DFT results

Compound & Space group & Case & experimental value & Method & Remark & Result \\
\hline
tantalum niobium nitride (Ta$_{2}$NbN$_{3}$) & R32, No. 155 & -0.8% biaxial strain in the (10-10) plane & - & r2SCAN & - & frequency of the lowest Γ-point optical mode (negative values denote imaginary frequencies) 220.8 1/cm \\
strontium niobium zirconium oxide (Sr$_{2}$NbZrO$_{6}$) & P4/mmm, No. 123 & - & - & SevenNet-l3i5 (machine-learned potential) & without LO-TO splitting & highest Γ-point phonon frequency 662 1/cm \\
Pt$_{3}$Pd$_{2}$Ni$_{2}$ intermetallic & R3m, No. 160 & - & - & EAM (force field) & - & frequency of the lowest Γ-point optical mode (negative values denote imaginary frequencies) 39.76 1/cm \\
body-centered tetragonal indium & - & - & shear modulus = 3.63 GPa (A6 (tetragonal)), Young's modulus = 10.8 GPa (face-centred tetragonal), C11 = 45.4 GPa (body-centered tetragonal, single crystal, 298 K, adiabatic), C12 = 40.06 GPa (tetragonal, single crystal, 300 K, adiabatic) & PBEsol & - & near-Fermi-level density of states (DOS, window half-width ≈ 0.2 eV) 0.451 states/eV per atom; mean Fermi speed 15.25 10⁵ m/s; G$_{H}$ 4.38 GPa; polycrystalline Young's modulus (Hill) 12.73 GPa; c$_{11}$ 49.66 GPa; c$_{12}$ 40.10 GPa \\
TaSi$_{2}$C$_{3}$ & P3m1, No. 156 & - & - & MACE-MPA-0 (machine-learned potential) & - & G$_{H}$ 77.42 GPa; polycrystalline Young's modulus (Hill) 203.2 GPa; c$_{11}$ 321.3 GPa; c$_{12}$ 118.0 GPa; c$_{13}$ 116.6 GPa; c$_{33}$ 282.4 GPa \\
Hg2PCl & R3m & - & - & PBE+D3(BJ) & - & volume 28 Å^3/atom \\
molybdenum palladium germanide (MoPdGe) & P-62m, No. 189 & - & - & PET-OMAD-S (machine-learned potential) & without LO-TO splitting & highest Γ-point phonon frequency 288 1/cm \\
Ir$_{4}$SiGe$_{3}$ & R3, No. 146 & - & - & r2SCAN & - & volume 14 Å^3/atom \\
In$_{6}$BAs$_{7}$ & R3m, No. 160 & - & - & PBEsol+D3 & - & E$_{form}$ 0.0 eV per atom \\
AuCuSn$_{2}$ intermetallic & P-3m1, No. 164 & - & - & MS2 & - & calculated energy gap 0.0 eV \\
PbSnO2 & P4mm & - & - & rev-vdW-DF2 & - & lattice parameter a 3.921 angstrom; lattice parameter c 4.937 angstrom; density 7.831 g/cm³; ⟨d$_{NN}$⟩ 2.259 angstrom; minimum distance from Sn to its nearest neighbors 2.225 angstrom; distance from Sn to its farthest first-shell neighbor 2.225 angstrom \\
W$_{3}$MoGeSi$_{7}$ & Imm2, No. 44 & - & - & PET-OMat-S (machine-learned potential) & - & volume 14 Å^3/atom \\